First-principles data

Ba2SmInTe5 (Cmc21) by hybrid DFT (HSE06) (remark: 4f levels left out) -> calculated band gap 1.42 eV
AgTaO3 (R3c) by HSE06+D3 -> calculated band gap 3.43 eV
Mn3O4 (I41/amd), on the r2SCAN+U structure by B3LYP -> calculated band gap 3.04 eV
Pb3BiV3O12 (Cc), with r2SCAN cell and atomic positions by r²SCANh -> calculated band gap 3.58 eV
calcite-type CdCO3 by r²SCANh -> calculated band gap 4.46 eV
Li2SO4·H2O (P21) by vdW-DF3-opt2 -> calculated band gap 5.70 eV
LiBa4Ga5Se12 (P-421c), r2SCAN+rVV10 optimized structure by DD-RSH-CAM with spin-orbit coupling -> calculated band gap 3.39 eV
CsGdHgSe3 (Cmcm) by PBE0 -> calculated band gap 3.02 eV [measured: band gap = 2.53 eV (orthorhombic, single crystal, (001) face)]